monoclinic Cu2Ga2S3Se (C2, monoclinic), C2 ordered phase, 42% dissimilar pairs by PET-OMat-S+D3(BJ) (machine-learned potential) → E − E(C2 order, 50% unlike pairs) 3.866 meV per atom